Calculated properties

The band of the rock of CH3 bonded to C (mixed with the C-C stretch of CH3 bonded to C; symmetric N-C stretch of CH2 bonded to C and N; the 3rd highest in wavenumber of 7 such; one mode per cell) at the reacting site after the step O-H* + Hf(NEt2)4 → O-Hf(NEt2)3* + HNEt2 on hydroxylated (101) face of α-cristobalite SiO$_2$ with 4.9 OH nm⁻² present as single silanols (computational cell 1.6 nm² in area) was studied in PBEsol (remark: such values missed their lab check in r2SCAN+rVV10; the product may have lower forms), where its harmonic wavenumber equals 871 cm-1.